rhombohedral CrO$_{6}$Sc$_{3}$ [#148], temperature: 600 K; r2SCAN+U; phonon thermal conductivity 8.6 W/(m·K); isotope-pure lattice thermal conductivity (LTC) 8.6 W/(m·K); lattice thermal conductivity κ$_{L}$ for 100 nm grains 6.4 W/(m·K); lattice component of thermal diffusivity 2.6 mm²/s; C$_{V}$ per unit volume 3.36 MJ/(m³ K); heat-capacity-weighted anharmonic linewidth (% of frequency) 2.3
tetragonal As$_{4}$CdSi$_{2}$Zn [#82], temperature: 600 K; r2SCAN; lattice contribution to the thermal conductivity parallel to a 5.1 W/(m·K); b-direction phonon thermal conductivity k$_{ph}$ 5.1 W/(m·K); c-axis lattice thermal conductivity 4.6 W/(m·K)
Mn5Si3-type Si$_{3}$Zr$_{5}$, temperature: 600 K; r2SCAN (remark: metallic, and in good metals electrons carry most of the heat; by r2SCAN, their part is 19 W/(m K) at 300 K; the lattice part leaves out scattering by electrons, so may be too high); phonon thermal conductivity 6.7 W/(m·K); isotope-pure lattice thermal conductivity (LTC) 7.0 W/(m·K); lattice thermal conductivity κ$_{L}$ for 100 nm grains 4.3 W/(m·K); lattice component of thermal diffusivity 3.2 mm²/s; C$_{V}$ per unit volume 2.09 MJ/(m³ K); heat-capacity-weighted anharmonic linewidth (% of frequency) 1.7
orthorhombic As$_{3}$Ba$_{3}$NbO [#62], temperature: 300 K; r2SCAN+rVV10; phonon thermal conductivity 2.1 W/(m·K); isotope-pure lattice thermal conductivity (LTC) 2.1 W/(m·K); lattice thermal conductivity κ$_{L}$ for 100 nm grains 1.5 W/(m·K); lattice component of thermal diffusivity 1.7 mm²/s; C$_{V}$ per unit volume 1.22 MJ/(m³ K); heat-capacity-weighted anharmonic linewidth (% of frequency) 1.3
CuScZrS4 [Imma], at 600 K; r2SCAN; lattice contribution to the thermal conductivity parallel to a 2.7 W/(m·K); b-direction phonon thermal conductivity k$_{ph}$ 2.5 W/(m·K); c-axis lattice thermal conductivity 2.4 W/(m·K)
KLiMnO2 [C2/m], at 300 K; r2SCAN+U; phonon thermal conductivity 2.6 W/(m·K); isotope-pure lattice thermal conductivity (LTC) 2.6 W/(m·K); lattice thermal conductivity κ$_{L}$ for 100 nm grains 2.2 W/(m·K); lattice component of thermal diffusivity 1.0 mm²/s; C$_{V}$ per unit volume 2.54 MJ/(m³ K); heat-capacity-weighted anharmonic linewidth (% of frequency) 3.6
rhombohedral CoO$_{2}$Pt [#166], temperature: 600 K; r2SCAN+U (remark: metallic, and in good metals electrons carry most of the heat; by r2SCAN, their part is 190 W/(m K) at 300 K; the lattice part leaves out scattering by electrons, so may be too high); lattice contribution to the thermal conductivity parallel to a 52 W/(m·K); b-direction phonon thermal conductivity k$_{ph}$ 52 W/(m·K); c-axis lattice thermal conductivity 54 W/(m·K)
orthorhombic MnO$_{8}$SbTi$_{2}$ [#65], temperature: 300 K; r2SCAN+U; lattice contribution to the thermal conductivity parallel to a 10 W/(m·K); b-direction phonon thermal conductivity k$_{ph}$ 9.1 W/(m·K); c-axis lattice thermal conductivity 12 W/(m·K)